Simulation summary

orthorhombic BaCl2 (space group Pnma), (001) surface, 14.0 Å film | PBEsol | VBM depth below vacuum 6.63 eV
Au2SO4 (space group Fddd), ultrathin sheet, 4 ML | r2SCAN+rVV10 | VBM depth below vacuum 5.76 eV
Hf3ZrS4Se4 (space group Pm), ultrathin sheet, layer count 1 | HSE06 | VBM depth below vacuum 6.31 eV
AlIn4GaSe6, sheet | LAK (remark: doubtful) | VBM depth below vacuum 6.19 eV